DFT results

crystal  space group  case  theory  remark  surface formation energy [J/m^2]
wurtzite lithium chloride (10-10)  -  13.6 Å film  PBE+D3(BJ)  doubtful: it includes the strain energy of another functional's geometry  0.36
Ta3Zr2 (0001)  R-3m  14.6 Å film  RPBE  doubtful: it includes the strain energy of another functional's geometry  1.64